Formula	Space group	Case	Theory	Remark	Result
Pb3Mg2S4Se	R3m	-	PBEsol	doubtful: the gap is so narrow that the bands may be inverted	CBM effective mass 0.30 m0
Ag2CoI4	P-42m	spins 120° spiral	HSE06	-	largest atomic spin magnetic moment 2.618 μ_B; energy relative to the state initialized with parallel spins -0.452 meV per Co atom
Au2CdGeS4	Pmn21	-	PET-MAD-S 1.6 (machine-learned potential)	-	softest optical mode frequency at q = 0 (negative if unstable) 27.95 cm⁻¹
Sb2STe2	P2/m	uniaxial strain ∥ [010]: -1%	r2SCAN+rVV10	-	median energy of optical transitions 1.847 eV; E(ε) − E(0) 0.608 meV atom⁻¹; uniaxial stress (tension positive) -0.634 GPa